DFT results

r2SCAN gives the Au₅Ag₆Sn(001) surface (Immm) (6.1 Å slab) (remark: doubtful) a density of states within about 0.2 eV of the Fermi level of 0.324 states/eV per atom.
LDA predicts that the L12 Pu₃Ga(311) surface (4.0 Å slab) (remark: not the ground state) has a density of states within about 0.2 eV of the Fermi level of 4.760 states/eV per atom, a spin polarisation near the Fermi level of 75.38 % and a largest spin moment on one atom of 5.133 μB.
r2SCAN gives the MnFe(101̄0) surface (P3̄m1) (4.2 Å slab) a density of states within about 0.2 eV of the Fermi level of 1.323 states/eV per atom, a spin polarisation near the Fermi level of -6.44 % and a largest spin moment on one atom of 3.160 μB.
LDA predicts that the TiCu₈(110) surface (I4/mmm) (10.9 Å slab) has a density of states within about 0.2 eV of the Fermi level of 0.766 states/eV per atom.